formula, symmetry, method, mean density of states in a window of roughly ±0.2 eV centred on EF [states/eV per atom]
PtNiGeSi, "Pm, #6", AM05, 0.364